Computed values

C₃V₂Zr₂ in C2/m, #12 was studied in DFT (r2SCAN), where its G equals 135 GPa, its E equals 333 GPa, its Poisson's ratio ν equals 0.23, its mass density equals 6.12 g cm⁻³, its bulk modulus equals 207 GPa and its A_U equals 0.50.
Within DFT (r2SCAN), Ca2Au3Zn6 in P-62m is found to have a real permittivity ε′ at 633 nm of -18 and an imaginary part of the relative permittivity at 633 nm of 15.